Simulation summary

crystal & symmetry & method & volume [Å3/atom] \\
\hline
RbLaSSe & R3m & PBEsol+D3(BJ) & 30 \\